First-principles data

Formula	System	Method	Remark	Result
bare molybdenum(110)	reaction C3H9Si* + H2 → C3H10Si + H* at a full inhibitor layer of (diethylamino)trimethylsilane (bound by SiMe3(NEt2) → C4H10N* + SiC3H9*; 1.3 per nm²), 1.54 nm² cell	r2SCAN+rVV10	the saddle may be that of another motion	lower bound on the transition state's imaginary frequency 272 cm-1; zero-point correction to the transition-state energy (relative to the separated reactants) 0.11 eV
amorphous Ta<sub>2</sub>O<sub>5</sub> with 4.7×10¹⁴ OH/cm²	reaction O-H* + Mo(MeCp)(CO)2(NO) → O-Mo(CO)2(NO)* + MeCpH (Mo(MeCp)(CO)2(NO) = dicarbonyl(methylcyclopentadienyl)(nitrosyl)molybdenum), 1.27 nm² cell	r2SCAN+rVV10	one patch of a glass that a learned potential made; the slab has a lower form	lower bound on the transition state's imaginary frequency 943 cm-1; zero-point correction to the transition-state energy (relative to the separated reactants) -0.13 eV
amorphous MoO<sub>3</sub> with 4.1 OH/nm² (model of the native oxide on Mo)	reaction Hf(MeCp)2Me2 → HfC13H17* + CH3* (Hf(MeCp)2Me2 = dimethylbis(methylcyclopentadienyl)hafnium), 1.46 nm² cell	r2SCAN+rVV10	its electronic state is in doubt; one patch of a glass that a learned potential made	lower bound on the transition state's imaginary frequency 593 cm-1
amorphous SiO2 with 4.1 OH per nm²	reaction C10H23OSi* + H* → C10H24OSi at a full inhibitor layer of (dimethylamino)dimethyl(octyl)silane (bound by SiMe2(nOct)(NMe2) + H* → SiC10H23* + C2H7N; 2.8 per nm²), 1.45 nm² cell	r2SCAN+rVV10	an unconfirmed saddle; one patch of a glass that a learned potential made; the slab has a lower form	lower bound on the transition state's imaginary frequency 45 cm-1
bare tungsten(110)	reaction C8H17S* → C8H16 + SH* at a full inhibitor layer of 1-octanethiol (bound by OctSH → C8H17S* + ½ H2; 6.1 per nm²), 1.48 nm² cell	r2SCAN+rVV10	the saddle may be that of another motion	lower bound on the transition state's imaginary frequency 880 cm-1
amorphous HfO<sub>2</sub> with 6.7×10¹⁴ OH/cm²	reaction C2H5* + H2O → C2H6O + H* at a full inhibitor layer of iodoethane (bound by EtI → C2H5* + I*; 1.7 per nm²), 1.19 nm² cell	r2SCAN+rVV10	one patch of a glass that a learned potential made	lower bound on the transition state's imaginary frequency 456 cm-1; zero-point correction to the transition-state energy (relative to the separated reactants) 0.14 eV
bare platinum(111)	reaction C4H7O* + H2 → butanal + H* at a full inhibitor layer of butanal (bound by butanal → C4H7O* + ½ H2; 5.4 per nm²), 1.67 nm² cell	r2SCAN+rVV10	an unconfirmed saddle	lower bound on the transition state's imaginary frequency 490 cm-1; zero-point correction to the transition-state energy (relative to the separated reactants) 0.09 eV
β-Si3N4(0001) with 6.0 Cl and 6.0 NH per nm²	reaction N-H* + RuCp2 → N-Ru(C5H5)* + CpH (RuCp2 = bis(cyclopentadienyl)ruthenium), 1.50 nm² cell	r2SCAN+rVV10	-	lower bound on the transition state's imaginary frequency 1437 cm-1; zero-point correction to the transition-state energy (relative to the separated reactants) -0.18 eV